* Sc5Ru6Sn (P-3m1, #164): DFT-r2SCAN density 8.08 g/cm³, energy above competing phases 2 meV/atom, cohesive energy 5.64 eV/atom, states at Fermi level 0.61 per eV per atom
* Hf2Ti3Si4 (P41212, #92): DFT-r2SCAN density 7.12 g/cm³, energy above competing phases -73 meV/atom, cohesive energy 5.96 eV/atom, states at Fermi level 0.56 per eV per atom
* ordered Hf0.75Zr0.25O2 (P1, #1): DFT-r2SCAN density 9.33 g/cm³, energy above competing phases 20 meV/atom, cohesive energy 7.73 eV/atom
* ZnAlAsTe (R3m, #160): r2SCAN+rVV10 density 4.85 g/cm³, energy above competing phases 49 meV/atom, cohesive energy 3.26 eV/atom
* Mg4Hg3In (Pmmm, #47): DFT-r2SCAN density 8.06 g/cm³, energy above competing phases 14 meV/atom, cohesive energy 1.52 eV/atom, states at Fermi level 0.32 per eV per atom
* PdV2O6 (P-1, #2): r2SCAN+U density 4.83 g/cm³, energy above competing phases 70 meV/atom
* CsBiF6 (Fm-3m, #225): r2SCAN+rVV10 density 3.13 g/cm³, energy above competing phases 77 meV/atom, cohesive energy 3.46 eV/atom
* ReCd11As24 (C222, #21): r2SCAN+rVV10 density 6.04 g/cm³, cohesive energy 2.69 eV/atom
* Ag3AsS4 (Pmn21, #31): DFT-r2SCAN density 4.84 g/cm³, energy above competing phases -2 meV/atom, cohesive energy 3.06 eV/atom
* Mo16FeNi31 (Fmm2, #42), nonmagnetic calculation: DFT-r2SCAN density 9.82 g/cm³, cohesive energy 5.00 eV/atom, states at Fermi level 0.702 per eV per atom
* MoP2O7 (Pa-3): r2SCAN+U density 3.16 g/cm³
* Cs4Ca3H10 (I4/mmm, #139): DFT-r2SCAN density 3.07 g/cm³, energy above competing phases 4 meV/atom, cohesive energy 2.39 eV/atom
* CaIn2GeN4 (I-42m, #121): DFT-r2SCAN density 5.70 g/cm³, energy above competing phases 35 meV/atom, cohesive energy 4.14 eV/atom
* LiIrAl2 (Fm-3m, #225): DFT-r2SCAN density 7.79 g/cm³, energy above competing phases -29 meV/atom, cohesive energy 4.75 eV/atom, states at Fermi level 0.37 per eV per atom
* Sr24Ca7RhO32 (Pm, #6): DFT-r2SCAN density 4.75 g/cm³, energy above competing phases 74 meV/atom, cohesive energy 5.30 eV/atom
* Ti5RhSb2 (I4/mcm, #140): r2SCAN+rVV10 density 6.87 g/cm³, energy above competing phases 47 meV/atom, cohesive energy 5.09 eV/atom, states at Fermi level 1.03 per eV per atom
* BiFeSb14Te24 (Cm): r2SCAN+rVV10 density 6.43 g/cm³, energy above competing phases 9 meV/atom, cohesive energy 2.79 eV/atom, states at Fermi level 0.00 per eV per atom
* LiPr2(CN2)2F3 (C2/c, #15): DFT-r2SCAN density 4.78 g/cm³, energy above competing phases -3 meV/atom
* Cd4MnTe5 (I-4, #82): r2SCAN+rVV10 density 5.60 g/cm³, energy above competing phases 7 meV/atom, cohesive energy 2.65 eV/atom
* Nb3CP (Cmcm, #63): DFT-r2SCAN density 7.58 g/cm³, energy above competing phases 13 meV/atom, cohesive energy 6.89 eV/atom, states at Fermi level 0.54 per eV per atom
* NaCuMgTe2 (P2/m, #10): r2SCAN+rVV10 density 4.72 g/cm³, cohesive energy 3.17 eV/atom
* ThNCl (P4/nmm, #129): r2SCAN+rVV10 density 8.10 g/cm³, energy above competing phases -327 meV/atom, cohesive energy 6.67 eV/atom
* MgZr5In3 (P63/mcm, #193): DFT-r2SCAN density 6.86 g/cm³, energy above competing phases 8 meV/atom, cohesive energy 4.48 eV/atom, states at Fermi level 0.74 per eV per atom
* Y5Al2O2 (Imma, #74): DFT-PBEsol density 4.42 g/cm³, energy above competing phases 122 meV/atom, states at Fermi level 0.50 per eV per atom
* La2Sc2O (P-3m1): DFT-r2SCAN density 5.51 g/cm³, energy above competing phases 159 meV/atom, cohesive energy 4.88 eV/atom, states at Fermi level 1.18 per eV per atom
* Rb16MgHg7F32 (Pmmm): r2SCAN0 density 5.13 g/cm³, energy above competing phases 8 meV/atom
* chalcopyrite LiInS2: DFT-r2SCAN density 3.38 g/cm³, energy above competing phases -62 meV/atom, cohesive energy 3.60 eV/atom; vs measured: LiInS2 (Pna21): density 3.44 g/cm³ (single crystal, annealed, rose-coloured)
* MnCo2Ga8 (Cmmm, #65): DFT-r2SCAN density 6.81 g/cm³, energy above competing phases 38 meV/atom, cohesive energy 3.37 eV/atom, states at Fermi level 0.34 per eV per atom
* Zr3Ru4Ga (P4/mmm, #123): DFT-PBEsol density 9.68 g/cm³, energy above competing phases 23 meV/atom, states at Fermi level 0.25 per eV per atom
* Pb3(BO3)2 (C2/m): r2SCAN+rVV10 density 7.55 g/cm³, energy above competing phases 27 meV/atom, cohesive energy 5.46 eV/atom
* Y3Ni3Zn (Cmcm): DFT-r2SCAN density 6.41 g/cm³, cohesive energy 4.38 eV/atom, states at Fermi level 0.588 per eV per atom
* La4ZrN4 (P-3m1, #164): DFT-r2SCAN density 6.88 g/cm³, energy above competing phases 54 meV/atom, cohesive energy 5.93 eV/atom, states at Fermi level 0.40 per eV per atom